Within PBEsol, the (010) surface plane of disilicon dinitride oxide (Si$_2$N$_2$O) [Cmc2$_1$, orthorhombic] (8.3 Å thick film) is found to have an ionisation energy of 6.6 eV. the SSeZr (110) surface [Imma, orthorhombic] (10.7 Å thick film) was studied in r2SCAN, where its ionisation energy equals 6.0 eV. Within LDA, the (100) surface of Na3BiO4 [I-42m] (7.9 Å film) is found to have an ionisation energy of 5.8 eV. A sheet of MoSeTe [P-3m1] (1 layer) was studied in HSE06@PBE (remark: doubtful), where its ionisation energy equals 4.9 eV. Within PBEsol, the ordered Sc$_{0.5}$In$_{0.5}$N (100) surface [C2/m, monoclinic] (13.7 Å thick film) is found to have an ionisation energy of 4.2 eV. the ordered Cd$_{0.5}$Hg$_{0.5}$Te (110) surface [Pmc2$_1$, orthorhombic] (11.9 Å thick film) was studied in PBEsol+D3(BJ), where its ionisation energy equals 5.1 eV. the GeSi$_2$ (11$\bar{2}$0) surface [P3m1, trigonal] (H-passivated thin film, t = 7.9 Å) was studied in r2SCAN, where its ionisation energy equals 4.8 eV. Within PBE, the ordered Sn$_{0.5}$Si$_{0.5}$O$_2$ (110) surface [I4$_1$/amd, tetragonal] (7.0 Å thick film) is found to have an ionisation energy of 7.9 eV.